r2SCAN run on scheelite ytterbium phosphate finished: electron mass (in the ab plane) = 47 m_e
r²SCAN+U run on mullite-type PrMn2O5 finished: electron mass (along c) = 2.2 m_e, electron mass (along a) = 25 m_e
r2SCAN run on BaPtO3 (space group C2/m) finished: electron mass (at 14° from the normal to the ab plane) = 0.54 m_e, electron mass (at 14° from a) = 4.5 m_e, electron mass (along b) = 5.4 m_e
r²SCAN+rVV10 run on tetragonal Cs2SeCl2F4 (space group I4/mmm) finished: electron mass (in the ab plane) = 42 m_e, electron mass (along c) = 0.24 m_e
r²SCAN+rVV10 run on monoclinic CdPdCl4 (space group P21/c) finished: electron mass (along [10−1]) = 1.2 m_e, electron mass (at 21° from the normal to the bc plane) = 1.4 m_e, electron mass (along b) = 4.9 m_e
r²SCAN+rVV10 run on C10H4F4O2 (space group P-1) finished: electron mass (at 18° from [11−1]) = 1.1 m_e, electron mass (at 16° from [111]) = 2.9 m_e, electron mass (at 16° from a) = 3.0 m_e
r²SCAN+rVV10 run on monoclinic Ga(NH3)2Cl3 (space group C2/m) finished: electron mass (at 7° from the normal to the bc plane) = 0.41 m_e, electron mass (along b) = 0.46 m_e, electron mass (at 7° from c) = 0.55 m_e
r²SCAN+rVV10 run on trigonal TlCaInCl6 (space group P-31c) finished: electron mass (in the ab plane) = 1.3 m_e, electron mass (along c) = 1.3 m_e